Calculated properties

## rock salt RbF(001) surface, 17.2 Å thick
PBE+D3 results
ionization energy: 5.68 eV

## Bi2Te3 in R-3m, No. 166, nanosheet, 1 ML
PBEsol+D3(BJ) results
ionization energy: 5.40 eV
measured: Bi2Te3 (R-3m): ionisation energy 5.3 eV (photoemission threshold)

## Hf4Se5S3, sheet
LDA results
ionization energy: 5.81 eV

## BaPbSSe(11-20) surface in R3m, No. 160, 9.0 Å thick
PBE results
ionization energy: 4.12 eV